r2SCAN+rVV10 run on intermetallic CaZnBi2 in I4/mmm finished: calculated E_g = 0.00 eV
HSE06 run on strontium platinum arsenide (SrPt2As2) in P21/c finished: calculated smallest direct band-gap energy E_g,dir = 1.15 eV, crystal density = 9.53 g/cm^3